Calculated properties

HSE06 run on tetragonal AsCu3Pd4 (No. 139), neutral missing Cu atom (next to 4 As, 2 Cu and 8 Pd), calculated in a cell of 32 atoms finished: average DOS within approximately ±0.4 eV of the Fermi level = 0.284 states/eV per atom
PBEsol run on orthorhombic Sc3Zr (No. 59) finished: average DOS within approximately ±0.4 eV of the Fermi level = 1.507 states/eV per atom, G_VRH = 36.99 GPa, Young's modulus (Voigt–Reuss–Hill average) = 93.70 GPa, Voigt-Reuss-Hill Poisson ratio ν_VRH = 0.267, polycrystalline longitudinal sound velocity = 5.348 km s⁻¹, transverse acoustic velocity vT in polycrystalline form = 3.017 km s⁻¹
r2SCAN-L run on La3Se4 (I-43d) finished: average DOS within approximately ±0.4 eV of the Fermi level = 0.789 states/eV per atom
PBEsol run on tetragonal Ag2Ba2Mg (No. 127) finished: average DOS within approximately ±0.4 eV of the Fermi level = 0.716 states/eV per atom
HSE06 run on hexagonal Au3Ni2Ti3 (No. 189) finished: average DOS within approximately ±0.4 eV of the Fermi level = 0.463 states/eV per atom
LDA (VWN) run on tetragonal Au4SnY (No. 123), neutral missing Sn atom, calculated in a cell of 24 atoms finished: average DOS within approximately ±0.4 eV of the Fermi level = 0.381 states/eV per atom
r2SCAN+rVV10 run on Magnéli phase O9Ti5 finished: average DOS within approximately ±0.4 eV of the Fermi level = 0.425 states/eV per atom, electron spin polarization in an energy window around EF = 59.31 %, maximum atom-resolved spin moment = 0.458 μ_B
SOGGA run on cubic AlCo2Mn (No. 225), Pb dopant on a Mn site, dopant: Pb, 25% finished: average DOS within approximately ±0.4 eV of the Fermi level = 0.624 states/eV per atom, electron spin polarization in an energy window around EF = 55.01 %, cell spin magnetic moment = 13.04 μ_B, maximum atom-resolved spin moment = 2.690 μ_B
N12 run on TiCu2Al (Fm-3m) finished: average DOS within approximately ±0.4 eV of the Fermi level = 0.509 states/eV per atom
r2SCAN+SOC run on tetragonal CaGaRh2Si (No. 129), Tl dopant on a Ga site, 1 of 6 replaced finished: average DOS within approximately ±0.4 eV of the Fermi level = 0.360 states/eV per atom
r2SCAN run on orthorhombic GaGeLaZn2 (No. 67) finished: average DOS within approximately ±0.4 eV of the Fermi level = 0.206 states/eV per atom
PBEsol run on AlB2-type B2Nb, Br dopant on a B site, dopant: Br, 6.25% finished: average DOS within approximately ±0.4 eV of the Fermi level = 0.345 states/eV per atom
HSE06 run on rhombohedral N7NbTi4Zr2 (No. 166), Sn dopant on a Ti site (site 2 of 2), dopant: Sn, 25% finished: average DOS within approximately ±0.4 eV of the Fermi level = 0.206 states/eV per atom
OFR2 run on Zr6PtPd (Pm-3), Na substituting for Zr, 1 in 24 finished: average DOS within approximately ±0.4 eV of the Fermi level = 1.132 states/eV per atom
HSE06 run on orthorhombic BMo, Au dopant on a Mo site, dopant: Au, 12.5% finished: average DOS within approximately ±0.4 eV of the Fermi level = 0.320 states/eV per atom
r2SCAN run on orthorhombic Al9Pd2Sr3 (No. 71) finished: average DOS within approximately ±0.4 eV of the Fermi level = 0.369 states/eV per atom
PBEsol run on trigonal Fe2Si (No. 164) finished: average DOS within approximately ±0.4 eV of the Fermi level = 0.686 states/eV per atom, electron spin polarization in an energy window around EF = 21.63 %, maximum atom-resolved spin moment = 2.519 μ_B
r2SCAN+SOC run on Sc4SbTe3 (Cmmm), As substituting for Sb, 1 in 4 finished: average DOS within approximately ±0.4 eV of the Fermi level = 0.638 states/eV per atom
HSE06 run on orthorhombic NbO8Ti2W (No. 35) finished: average DOS within approximately ±0.4 eV of the Fermi level = 0.160 states/eV per atom
PBEsol run on FePtCo2Mn8 (Pm) (remark: doubtful) finished: average DOS within approximately ±0.4 eV of the Fermi level = 1.185 states/eV per atom, electron spin polarization in an energy window around EF = 8.23 %, maximum atom-resolved spin moment = 1.936 μ_B, alloy formation enthalpy from the P21/m parent compounds FeCoMn4 and PtCoMn4 = 11.61 meV atom⁻¹
r2SCAN+rVV10 run on rhombohedral GaNY3 (No. 166), Al dopant on a Ga site, 1 of 7 replaced finished: average DOS within approximately ±0.4 eV of the Fermi level = 0.363 states/eV per atom
HSE06 run on orthorhombic AsNi2Sn (No. 59), Cd dopant on a Sn site, 1 of 8 replaced finished: average DOS within approximately ±0.4 eV of the Fermi level = 0.336 states/eV per atom
PBEsol run on HfZrRuRh (F-43m), neutral Zr-on-Hf antisite, 32-atom cell finished: average DOS within approximately ±0.4 eV of the Fermi level = 0.756 states/eV per atom
PBEsol run on orthorhombic C4MoSi3 (No. 25), neutral missing Mo atom, calculated in a cell of 32 atoms finished: average DOS within approximately ±0.4 eV of the Fermi level = 0.283 states/eV per atom